DFT results

Q: What does HISS give for a Ga dangling bond (backed by three As) with added H near the interface of HfO2 on GaAs(110) (0.9 Å below interface 1 on the GaAs side, top HfO$_2$/GaAs(110) interface) (remark: one site in one model; shallow levels aren't counted; a lower structure may be missing)?
A: The stable charge state at the VBM of GaAs is 0.00 e and the q(E$_F$ = E$_{CBM}$), GaAs is -2 e.